Relaxed structures from a DFT study of the Se vacancy at the Se core of the 30° Shockley partial in ZnSe (F-43m)

They can include metastable forms and reference structures, such as a clean host or a free molecule. Learned potentials proposed many of the starting structures, and made any amorphous part.

The defect in the dipole's cell (Se287Zn288), relaxed in r2SCAN:
575
Lattice="21.4935 -19.6491 0.9503 20.2659 19.6491 -1.1305 0 0 16.0278" pbc="T T T"
Zn 27.231 10.247 -0.508
Se 27.231 12.68 -0.464
Se 15.679 6.092 -0.386
Zn 24.952 6.968 -0.408
Se 17.982 9.373 -0.378
Se 24.931 9.41 -0.422
Zn 13.329 10.173 -0.442
Zn 20.295 10.201 -0.372
Se 13.36 12.643 -0.437
Zn 15.686 13.455 -0.361
Zn 22.618 13.489 -0.372
Zn 22.722 3.682 -0.271
Se 22.657 6.128 -0.35
Zn 17.995 6.918 -0.347
Se 20.308 12.654 -0.347
Se 22.653 15.938 -0.301
Zn 18.073 16.755 -0.261
Se 25.243 -0.423 -0.076
Zn 20.61 0.405 -0.096
Zn 27.496 0.46 -0.094
Zn 13.585 0.341 0.003
Zn 18.466 -2.876 0.086
Zn 25.433 -2.88 0.117
Se 16.171 -3.698 0.159
Se 30.21 -3.631 0.232
Zn 30.192 -6.129 0.321
Se 13.939 -7.002 0.381
Zn 11.533 -2.834 0.401
Zn 9.281 -6.174 0.571
Zn 32.562 -2.918 0.575
Se 9.274 -3.753 0.662
Se 37.237 -3.729 0.665
Zn 4.697 -2.868 0.787
Se 39.699 -0.431 0.812
Se 4.75 -0.42 0.925
Se 32.778 -0.423 0.859
Zn 37.416 0.409 0.861
Zn 2.493 0.437 0.978
Zn 9.607 0.285 1.077
Se 37.581 2.86 1.064
Zn 5.096 3.689 1.196
Zn 33.081 3.789 1.207
Se 9.833 2.77 1.32
Se 33.063 6.209 1.281
Zn 30.746 0.665 1.403
Zn 7.511 6.901 1.373
Se 30.753 3.035 1.455
Se 12.168 6.052 1.521
Zn 28.407 7.025 1.466
Se 28.403 9.453 1.482
Zn 12.176 3.569 1.578
Se 26.126 6.16 1.592
Zn 14.486 6.89 1.607
Se 14.496 9.356 1.569
Se 21.464 9.393 1.629
Zn 16.815 10.182 1.624
Zn 23.769 10.225 1.589
Se 16.842 12.643 1.643
Se 23.773 12.67 1.619
Zn 26.079 13.506 1.553
Se 16.95 2.845 1.712
Se 23.894 2.857 1.74
Zn 19.252 3.668 1.74
Zn 26.161 3.721 1.662
Se 19.182 6.118 1.66
Zn 21.487 6.944 1.653
Zn 19.159 13.472 1.662
Se 19.211 15.929 1.735
Zn 21.529 16.774 1.718
Se 21.78 -0.421 1.921
Se 28.708 -0.411 1.934
Zn 17.14 0.401 1.903
Zn 24.066 0.413 1.91
Se 14.869 -0.437 1.95
Se 24.238 -16.765 2.107
Zn 19.634 -15.949 2.136
Se 19.632 -3.687 2.097
Se 26.639 -3.674 2.14
Zn 21.937 -2.871 2.079
Se 19.699 -13.497 2.212
Se 26.654 -13.501 2.212
Zn 22.019 -12.672 2.187
Se 22.04 -10.217 2.209
Zn 24.361 -9.405 2.219
Se 17.39 -6.953 2.242
Se 24.355 -6.944 2.185
Zn 19.698 -6.138 2.182
Zn 26.677 -6.144 2.229
Zn 14.98 -2.876 2.154
Zn 28.968 -2.895 2.192
Zn 15.122 -12.658 2.306
Se 29.02 -10.267 2.299
Zn 17.417 -9.4 2.258
Se 31.359 -6.963 2.342
Se 12.716 -3.738 2.333
Se 15.108 -10.223 2.353
Zn 31.34 -9.446 2.389
Zn 12.747 -6.161 2.368
Zn 10.454 -9.4 2.499
Zn 33.694 -6.186 2.512
Se 10.442 -6.971 2.555
Se 33.744 -3.709 2.581
Zn 36.092 -2.908 2.673
Zn 8.125 -2.819 2.659
Se 5.832 -3.71 2.76
Zn 40.846 0.417 2.834
Se 8.254 -0.451 2.914
Se 36.246 -0.439 2.854
Zn 6.038 0.387 2.873
Zn 33.995 0.455 2.885
Se 1.368 -0.417 2.976
Zn 36.475 3.709 3.082
Se 6.264 2.85 3.182
Se 34.152 2.887 3.19
Zn 8.655 3.525 3.332
Zn 31.906 7.02 3.302
Se 8.672 6.037 3.377
Zn 29.555 3.824 3.474
Se 29.586 6.238 3.456
Zn 10.985 6.891 3.5
Se 11.007 9.369 3.457
Zn 27.235 10.258 3.496
Se 27.237 12.691 3.539
Se 13.437 2.803 3.609
Se 15.691 6.106 3.618
Zn 24.956 6.975 3.599
Se 17.991 9.382 3.629
Se 24.936 9.417 3.584
Zn 13.332 10.179 3.562
Zn 20.304 10.209 3.634
Se 13.362 12.649 3.571
Zn 15.689 13.46 3.647
Zn 22.63 13.5 3.631
Se 27.332 2.891 3.671
Zn 15.735 3.649 3.69
Zn 22.728 3.687 3.737
Se 22.662 6.133 3.658
Zn 18.005 6.927 3.657
Se 20.319 12.663 3.66
Se 22.673 15.95 3.706
Zn 18.078 16.757 3.749
Se 20.437 2.854 3.754
Se 11.453 -0.516 3.861
Se 18.323 -0.42 3.916
Se 25.244 -0.422 3.93
Zn 20.611 0.407 3.91
Zn 27.497 0.461 3.912
Zn 13.66 0.339 3.955
Se 20.765 -16.779 4.132
Zn 23.09 -15.943 4.113
Se 23.12 -3.683 4.095
Zn 18.454 -2.867 4.088
Zn 25.433 -2.879 4.123
Se 23.168 -13.487 4.186
Zn 18.563 -12.671 4.226
Zn 25.496 -12.673 4.208
Se 25.528 -10.212 4.225
Zn 20.884 -9.404 4.215
Se 20.865 -6.95 4.187
Se 27.867 -6.941 4.244
Zn 16.218 -6.135 4.243
Zn 23.179 -6.14 4.182
Se 16.16 -3.691 4.159
Se 30.21 -3.63 4.237
Se 16.246 -13.496 4.298
Se 18.568 -10.221 4.255
Zn 27.859 -9.415 4.282
Zn 30.193 -6.127 4.325
Zn 13.941 -9.402 4.359
Se 13.917 -6.966 4.363
Zn 11.565 -2.848 4.354
Se 11.624 -10.2 4.484
Zn 9.278 -6.13 4.572
Se 9.272 -3.712 4.642
Zn 32.562 -2.917 4.581
Se 37.241 -3.725 4.674
Zn 4.719 -2.847 4.776
Se 39.703 -0.431 4.833
Se 4.832 -0.396 4.892
Se 32.776 -0.422 4.865
Zn 37.419 0.408 4.874
Zn 2.554 0.432 4.971
Se 37.585 2.858 5.073
Zn 5.095 3.7 5.162
Zn 33.081 3.794 5.214
Se 33.063 6.214 5.288
Zn 7.502 6.935 5.336
Zn 30.746 0.669 5.411
Se 9.892 2.784 5.395
Se 30.754 3.039 5.462
Zn 12.201 3.632 5.542
Se 12.186 6.098 5.524
Zn 28.409 7.03 5.472
Se 28.404 9.46 5.488
Zn 26.089 13.519 5.55
Se 26.128 6.164 5.599
Zn 14.506 6.913 5.605
Se 14.506 9.376 5.575
Se 21.471 9.401 5.636
Zn 16.826 10.194 5.628
Zn 23.776 10.235 5.593
Se 16.851 12.654 5.65
Se 23.784 12.682 5.625
Zn 10.231 0.313 5.715
Se 16.957 2.853 5.714
Se 23.896 2.86 5.75
Zn 19.26 3.675 5.743
Zn 26.163 3.725 5.67
Se 19.188 6.125 5.668
Zn 21.494 6.951 5.659
Zn 19.17 13.481 5.668
Se 19.228 15.937 5.743
Zn 21.548 16.783 5.724
Se 21.784 -0.42 5.928
Se 28.708 -0.409 5.941
Zn 17.168 0.411 5.905
Zn 24.069 0.414 5.916
Se 14.898 -0.43 5.96
Se 24.245 -16.764 6.107
Zn 19.638 -15.95 6.146
Se 19.63 -3.686 6.098
Se 26.641 -3.673 6.146
Zn 21.936 -2.871 6.084
Se 19.703 -13.498 6.22
Se 26.653 -13.491 6.209
Zn 22.023 -12.673 6.195
Se 22.044 -10.217 6.217
Zn 24.365 -9.405 6.226
Se 17.387 -6.951 6.242
Se 24.357 -6.944 6.192
Zn 19.697 -6.137 6.186
Zn 26.679 -6.144 6.234
Zn 14.993 -2.869 6.157
Zn 28.969 -2.894 6.198
Zn 15.119 -12.645 6.31
Se 29.017 -10.242 6.295
Zn 17.416 -9.398 6.263
Se 31.36 -6.955 6.35
Se 12.721 -3.726 6.337
Se 15.101 -10.206 6.354
Zn 31.342 -9.436 6.394
Zn 12.75 -6.155 6.368
Zn 10.454 -9.394 6.5
Zn 33.696 -6.182 6.519
Se 10.444 -6.962 6.551
Se 33.744 -3.705 6.588
Zn 36.092 -2.907 6.68
Zn 8.154 -2.849 6.661
Se 5.849 -3.687 6.763
Zn 40.881 0.415 6.841
Se 8.221 -0.415 6.938
Se 36.242 -0.439 6.861
Zn 5.977 0.471 6.882
Zn 33.992 0.456 6.89
Se 1.417 -0.408 6.981
Zn 36.475 3.711 7.087
Se 6.264 2.904 7.174
Se 34.153 2.888 7.196
Zn 8.637 3.678 7.285
Zn 31.906 7.025 7.309
Se 8.659 6.135 7.365
Zn 29.556 3.828 7.481
Se 29.587 6.242 7.463
Zn 10.998 6.91 7.505
Se 11.013 9.384 7.468
Zn 27.236 10.261 7.502
Se 27.238 12.7 7.545
Se 13.455 2.855 7.598
Se 15.698 6.12 7.625
Zn 24.957 6.978 7.606
Se 17.996 9.389 7.636
Se 24.938 9.422 7.592
Zn 13.338 10.188 7.57
Zn 20.309 10.215 7.641
Se 13.366 12.655 7.579
Zn 22.637 13.506 7.637
Se 27.333 2.893 7.678
Zn 15.771 3.671 7.694
Zn 22.727 3.689 7.745
Se 22.663 6.136 7.666
Zn 18.013 6.936 7.664
Se 20.326 12.669 7.667
Zn 15.693 13.463 7.654
Se 22.692 15.958 7.715
Se 20.435 2.855 7.764
Zn 18.081 16.758 7.752
Se 11.483 -0.442 7.947
Se 18.34 -0.426 7.92
Se 25.244 -0.421 7.939
Zn 13.709 0.438 7.899
Zn 20.627 0.41 7.919
Zn 27.497 0.463 7.92
Se 20.776 -16.779 8.139
Zn 23.102 -15.946 8.116
Se 23.122 -3.682 8.099
Zn 18.466 -2.874 8.094
Zn 25.435 -2.879 8.129
Se 23.173 -13.49 8.194
Zn 18.564 -12.672 8.23
Zn 25.501 -12.677 8.214
Se 25.53 -10.215 8.234
Zn 20.886 -9.404 8.22
Se 20.865 -6.95 8.191
Zn 16.228 -6.144 8.248
Zn 23.181 -6.14 8.187
Se 16.165 -3.696 8.165
Se 30.21 -3.628 8.245
Se 16.246 -13.493 8.298
Se 18.57 -10.222 8.258
Zn 27.858 -9.412 8.289
Se 27.867 -6.938 8.251
Zn 30.194 -6.125 8.334
Zn 11.521 -2.837 8.283
Zn 13.94 -9.398 8.367
Se 13.918 -6.954 8.368
Se 11.623 -10.191 8.49
Zn 9.286 -6.158 8.568
Se 9.277 -3.719 8.649
Zn 32.562 -2.916 8.589
Se 37.243 -3.723 8.68
Zn 4.738 -2.841 8.782
Se 39.705 -0.429 8.826
Se 4.891 -0.387 8.93
Se 32.775 -0.421 8.872
Zn 37.42 0.41 8.874
Zn 2.588 0.429 8.995
Zn 9.45 0.431 8.958
Se 37.586 2.86 9.077
Zn 5.098 3.699 9.18
Zn 33.081 3.792 9.22
Se 9.788 2.847 9.325
Se 33.064 6.213 9.292
Zn 30.745 0.668 9.416
Zn 7.492 6.952 9.358
Se 30.754 3.038 9.468
Zn 12.152 3.586 9.509
Se 12.166 6.06 9.534
Zn 28.41 7.033 9.479
Se 28.407 9.464 9.494
Se 26.129 6.165 9.606
Zn 14.489 6.896 9.61
Se 14.498 9.361 9.583
Se 21.469 9.399 9.644
Zn 16.819 10.185 9.636
Zn 23.775 10.235 9.602
Se 23.785 12.685 9.634
Zn 26.09 13.519 9.559
Se 16.945 2.841 9.728
Zn 26.163 3.726 9.677
Se 19.182 6.12 9.677
Zn 21.49 6.948 9.668
Se 16.847 12.646 9.657
Zn 19.165 13.475 9.674
Se 19.222 15.933 9.747
Zn 21.54 16.777 9.726
Se 23.896 2.859 9.756
Zn 19.256 3.67 9.755
Se 14.888 -0.458 9.915
Se 21.784 -0.421 9.941
Se 28.708 -0.409 9.948
Zn 17.191 0.398 9.899
Zn 24.07 0.414 9.927
Se 24.254 -16.765 10.118
Zn 19.64 -15.949 10.149
Se 19.639 -3.69 10.103
Zn 21.944 -2.872 10.091
Se 19.703 -13.498 10.225
Se 26.654 -13.493 10.224
Zn 22.023 -12.673 10.199
Se 22.043 -10.217 10.223
Zn 24.364 -9.405 10.232
Se 17.393 -6.959 10.245
Se 24.357 -6.944 10.199
Zn 19.703 -6.142 10.193
Zn 26.679 -6.144 10.243
Se 26.641 -3.673 10.154
Zn 15.037 -2.906 10.182
Zn 28.968 -2.894 10.206
Zn 15.121 -12.651 10.313
Se 29.015 -10.23 10.309
Zn 17.421 -9.406 10.267
Se 12.702 -3.663 10.322
Se 15.106 -10.213 10.352
Zn 31.343 -9.434 10.407
Se 31.361 -6.954 10.359
Zn 12.755 -6.147 10.366
Zn 10.459 -9.392 10.51
Zn 33.697 -6.181 10.527
Se 10.445 -6.949 10.566
Se 33.744 -3.705 10.595
Zn 8.177 -2.897 10.679
Zn 36.092 -2.906 10.686
Se 5.863 -3.679 10.78
Zn 40.864 0.418 10.837
Se 36.244 -0.438 10.863
Zn 6.059 0.42 10.949
Zn 33.993 0.456 10.896
Se 1.395 -0.414 10.966
Se 8.401 -0.441 10.976
Zn 36.475 3.71 11.092
Se 6.262 2.87 11.195
Se 34.153 2.888 11.202
Zn 8.607 3.674 11.307
Zn 31.906 7.018 11.314
Se 8.653 6.125 11.379
Zn 29.555 3.825 11.487
Se 29.585 6.239 11.469
Zn 10.994 6.893 11.52
Se 11.01 9.368 11.475
Zn 27.233 10.247 11.511
Se 13.381 2.783 11.616
Se 15.671 6.093 11.634
Zn 24.953 6.972 11.613
Se 17.983 9.372 11.643
Se 24.933 9.415 11.599
Zn 13.333 10.179 11.579
Zn 20.297 10.203 11.649
Se 13.362 12.647 11.585
Se 27.222 12.687 11.557
Zn 22.626 13.495 11.647
Se 27.332 2.891 11.685
Zn 15.737 3.651 11.704
Se 22.658 6.131 11.673
Zn 17.996 6.916 11.672
Se 20.316 12.658 11.674
Zn 15.689 13.458 11.66
Se 22.672 15.947 11.719
Se 20.432 2.849 11.77
Zn 22.725 3.684 11.751
Zn 18.076 16.756 11.757
Se 18.317 -0.426 11.939
Se 25.245 -0.423 11.947
Zn 20.613 0.405 11.929
Zn 14.165 0.545 11.943
Zn 27.497 0.461 11.928
Se 20.773 -16.778 12.145
Zn 23.099 -15.944 12.124
Se 23.122 -3.684 12.109
Zn 18.487 -2.872 12.1
Zn 25.436 -2.881 12.138
Se 23.17 -13.489 12.2
Zn 18.564 -12.673 12.237
Zn 25.496 -12.673 12.225
Se 25.528 -10.213 12.242
Zn 20.886 -9.406 12.228
Se 20.866 -6.952 12.2
Zn 23.182 -6.142 12.196
Se 16.19 -3.718 12.168
Se 16.246 -13.494 12.304
Se 18.569 -10.223 12.267
Zn 27.855 -9.41 12.306
Se 27.866 -6.937 12.262
Zn 16.232 -6.171 12.255
Zn 30.193 -6.125 12.343
Se 30.21 -3.629 12.253
Zn 13.943 -9.412 12.362
Se 13.918 -6.968 12.361
Zn 11.601 -3.485 12.429
Se 11.624 -10.199 12.494
Zn 9.264 -6.192 12.599
Zn 32.562 -2.917 12.596
Se 9.254 -3.727 12.696
Se 37.239 -3.727 12.685
Zn 4.714 -2.854 12.802
Se 39.699 -0.431 12.828
Se 4.829 -0.402 12.908
Se 32.776 -0.422 12.879
Zn 37.416 0.409 12.88
Zn 2.54 0.433 12.976
Zn 9.056 0.518 13.112
Se 37.584 2.86 13.084
Zn 5.089 3.694 13.204
Zn 33.081 3.791 13.227
Se 9.807 2.799 13.319
Se 33.063 6.211 13.3
Zn 30.746 0.667 13.424
Zn 7.492 6.936 13.385
Se 30.753 3.037 13.475
Se 12.157 6.025 13.54
Zn 28.407 7.023 13.486
Se 28.402 9.453 13.502
Zn 12.211 3.546 13.635
Se 26.125 6.159 13.612
Zn 14.477 6.88 13.632
Se 14.491 9.347 13.59
Zn 16.811 10.176 13.644
Zn 23.765 10.221 13.611
Se 23.768 12.667 13.642
Zn 26.072 13.495 13.583
Se 16.931 2.829 13.73
Zn 26.161 3.721 13.684
Se 19.173 6.11 13.683
Zn 21.481 6.938 13.674
Se 21.459 9.388 13.65
Se 16.84 12.638 13.663
Zn 19.158 13.47 13.681
Zn 21.529 16.776 13.735
Se 23.894 2.856 13.763
Zn 19.244 3.66 13.758
Se 19.212 15.928 13.753
Se 21.78 -0.423 13.945
Zn 17.151 0.383 13.939
Zn 24.067 0.411 13.932
Se 14.84 -0.46 13.999
Se 28.709 -0.41 13.955
Se 24.242 -16.766 14.125
Se 19.635 -3.689 14.116
Zn 21.941 -2.874 14.1
Zn 19.637 -15.949 14.157
Se 19.701 -13.497 14.233
Se 26.65 -13.498 14.229
Zn 22.021 -12.673 14.209
Se 22.042 -10.217 14.231
Zn 24.363 -9.406 14.243
Se 24.356 -6.945 14.208
Zn 19.7 -6.141 14.2
Se 26.64 -3.675 14.163
Zn 15.037 -2.92 14.156
Zn 28.968 -2.895 14.214
Zn 15.12 -12.652 14.319
Se 29.014 -10.244 14.32
Zn 17.418 -9.406 14.277
Se 17.39 -6.959 14.26
Zn 26.679 -6.146 14.254
Se 15.102 -10.214 14.358
Zn 31.342 -9.442 14.415
Se 31.359 -6.961 14.365
Zn 12.786 -6.241 14.419
Se 12.779 -3.801 14.441
Zn 10.455 -9.413 14.518
Zn 33.695 -6.185 14.534
Se 10.451 -6.979 14.572
Se 33.743 -3.708 14.602
Zn 36.091 -2.908 14.693
Se 5.823 -3.714 14.786
Zn 8.118 -2.876 14.766
Zn 40.854 0.416 14.842
Se 36.244 -0.44 14.871
Zn 33.993 0.455 14.904
Se 8.112 -0.457 15.027
Se 1.382 -0.414 14.97
Zn 5.876 0.426 14.979
Zn 36.473 3.71 15.1
Se 6.239 2.867 15.207
Se 34.151 2.887 15.209
Zn 31.905 7.015 15.323
Zn 8.621 3.604 15.359
Se 8.656 6.079 15.386
Zn 29.555 3.821 15.495
Se 29.584 6.235 15.477
Zn 10.99 6.878 15.531
Se 11.007 9.357 15.479
Se 11.413 -0.558 15.731
Se 13.431 2.787 15.652
Se 27.331 2.889 15.692
Zn 15.739 3.637 15.724
Se 20.428 2.849 15.774
Se 18.318 -0.428 15.946
Zn 23.094 -15.944 16.137
Se 23.12 -3.684 16.117
Se 20.768 -16.78 16.153
Se 23.17 -13.489 16.208
Zn 18.561 -12.672 16.245
Zn 25.499 -12.681 16.237
Se 25.528 -10.218 16.25
Zn 20.882 -9.404 16.235
Se 20.863 -6.95 16.208
Zn 23.178 -6.141 16.203
Se 16.244 -13.494 16.312
Se 18.567 -10.222 16.276
Zn 27.859 -9.422 16.319
Se 27.867 -6.946 16.27
Zn 16.23 -6.145 16.268
Zn 13.948 -9.435 16.386
Se 11.623 -10.205 16.506
